DFT results

- La$_{3}$Sc$_{2}$Al$_{3}$O$_{12}$(100) slab (Ia$\bar{3}$d, cubic): r2SCAN (remark: may be polar) surface energy 1.67 J/m2
- In$_{3}$S$_{2}$ (C2/m, monoclinic), temperature: 300: r2SCAN lattice thermal conductivity along c at 300 K by the Boltzmann equation in r2SCAN 0.41 W/(m K)
- Y$_{3}$Sb$_{5}$O$_{12}$ (I$\bar{4}$3m, cubic): r2SCAN volume 15.7 Å³/atom
- Sc$_{2}$Ag$_{2}$O (Fd$\bar{3}$m, cubic): a learned potential, on a structure that the potential relaxed and DFT didn't volume by a learned potential, on a structure that it relaxed and DFT didn't 18.75 Å³ per atom, formation energy by a learned potential, on a structure that it relaxed and DFT didn't -1.178 eV per atom, energy above rivals by a learned potential, on a structure that it relaxed and DFT didn't 329 meV per atom
- LaMg$_{2}$N$_{2}$ (P$\bar{3}$m1, trigonal): r2SCAN calculated band gap 0.00 eV
- Cu$_{14}$Zn$_{9}$Si$_{3}$ (R3m, rhombohedral): r2SCAN shear modulus 60 GPa, Young's modulus 156 GPa
- K$_{2}$TlGaSn$_{4}$ (Cc, monoclinic), temperature: 600, bands: hse06, carriers: holes, doping: 19: AMSET without the carriers' screening of phonons (r2SCAN's bands fitted to HSE06's, with spin-orbit coupling) mobility of holes at 600 K by AMSET 180 cm²/(V s), mobility of holes at 600 K by AMSET along the second-best axis 183 cm²/(V s), share of polar phonons in the pure crystal's scattering of holes at 600 K 82 %, rate at which polar phonons scatter holes in the pure crystal at 600 K 17.0 per ps, mobility with 10¹⁹ holes per cm³ at 600 K by AMSET 133 cm²/(V s), conductivity with 10¹⁹ holes per cm³ at 600 K by AMSET 214 S/cm
- Mg$_{3}$Al$_{3}$N$_{5}$ (R3m, rhombohedral): r2SCAN density 3.02 g/cm³, energy above competing phases 70 meV/atom, cohesive energy 4.86 eV/atom [observed: Mg3Al3N5 (hexagonal): density = 3.05 g/cm³]
- AcCrO$_{3}$ (Pm$\bar{3}$m, cubic): PBEsol shear modulus 112 GPa, Young's modulus 284 GPa
- ScTe$_{3}$ (Cmcm, orthorhombic): PBEsol density 6.50 g/cm³, energy above competing phases 32 meV/atom, states at Fermi level 0.31 per eV per atom
- LaSbSiO6 (P6322): r2SCAN, Reuss's bound at 300 K Reuss bulk modulus at 300 K by r2SCAN 156.1 GPa
- Ti$_{6}$PtPb (Pm$\bar{3}$, cubic): PBEsol magnetic moment 0.00 μB/atom